Calculated properties

- BiIn2As (I-42d, No. 122): DFT (LDA) ΔH_f -0.07 eV/atom